Calculated properties

r²SCAN run on Ca₄FeMnNiC₅ (Cm) (remark: doubtful: the cell and its end members may not have kept one structure) finished: Ca₄FeNi₂C₅–Ca₄FeMn₂C₅ mixing energy (C2/m endmembers as reference) = 4.710 meV atom⁻¹